Calculated properties

r2SCAN+rVV10 gives amorphous GeAsSe (atomic ratio Ge:As:Se = 26:38:36) (remark: a learned potential made the glass; this method failed its lab check; its conductivities tend to be low) an Allen-Feldman thermal conductivity at 100 K of 0.149 W m⁻¹ K⁻¹, an Allen-Feldman thermal conductivity at 150 K of 0.159 W m⁻¹ K⁻¹, an Allen-Feldman thermal conductivity at 200 K of 0.164 W m⁻¹ K⁻¹, an Allen-Feldman thermal conductivity at 250 K of 0.166 W m⁻¹ K⁻¹, an Allen-Feldman thermal conductivity at 400 K of 0.169 W m⁻¹ K⁻¹ and an Allen-Feldman thermal conductivity at 500 K of 0.170 W m⁻¹ K⁻¹.
r2SCAN+rVV10 gives amorphous Si65P15Ca10Y10 oxide (remark: a learned potential made the glass) a ⟨Z*⟩ of Ca of 2.39 e, a ⟨Z*⟩ of O of -1.68 e, a ⟨Z*⟩ of P of 3.46 e, a ⟨Z*⟩ of Si of 3.24 e and a ⟨Z*⟩ of Y of 3.56 e.